Simulation summary

With r2SCAN on HSE06 geometries, we obtain for the Cl(O)–v(O) pair in baddeleyite (ZrO2) (charge 0, spin 1/2, on the O site with 3 Zr at a mean 2.09 Å and the O site with 3 Zr at a mean 2.09 Å, about C1 symmetry, nucleus: Cl with 4 Zr at 2.42 to 3.11 Å and 2 O at 2.69 to 2.71 Å, part of the defect, 2.42 Å from the atom with the most spin) (remark: the isotropic part lacks core polarization; in a test radical the isotropic part was over 25% off the all-electron value) an isotropic hyperfine parameter A_iso of chlorine-35 of 1.49 MHz and an anisotropic ³⁵Cl hyperfine parameter b (A∥ = a + 2b) of 1.48 MHz.

Calculations on the Cl(O)–Li(Ga) pair in β-Ga2O3 (charge 0, spin 1/2, on the Ga site with 4 O at a mean 1.84 Å and the O site with 3 Ga at a mean 1.91 Å, about C1 symmetry, nucleus: Cl with 1 Li at 2.27 Å and 2 Ga at 2.33 to 2.35 Å, part of the defect, 3.01 Å from the atom with the most spin) with DD-PBE0 on HSE06 geometries (remark: the isotropic part lacks core polarization) yield an isotropic hyperfine parameter A_iso of chlorine-35 of 1.98 MHz and an anisotropic ³⁵Cl hyperfine parameter b (A∥ = a + 2b) of 2.56 MHz.